First-principles data

| crystal | symmetry | case | functional | remark | electronic density of states near the Fermi level (within about 0.4 eV) [states/eV per atom] |
|---|---|---|---|---|---|
| Ru$_5$Ta | Amm2 | - | AM05 | - | 0.984 |
| SnPdAu | Pmn2$_1$ | keeping the AuInSn lattice | HSE06 hybrid DFT | - | 0.449 |
| Fe$_2$SrPAs | I4mm | - | r2SCAN meta-GGA | - | 0.622 |
| Zn$_2$Pd$_3$Mg$_3$ | Immm | - | HSE06 hybrid DFT | doubtful: it relaxed to a cell whose proportions differ from the given one's by over 8% | 0.242 |
| LiCuY$_2$C | P4/mmm | - | rSCAN | - | 0.744 |
| ordered GeS$_{1.5}$Te$_{0.5}$ | Pmn2$_1$ | keeping the Sn$_2$S$_3$Te lattice | OFR2 | - | 0.400 |
| NiSrSi$_2$ | C2/m | - | r2SCAN meta-GGA | - | 0.341 |
| ordered Ba$_{0.5}$Sr$_{0.5}$InAl | P4mm | - | HSE12 | - | 0.200 |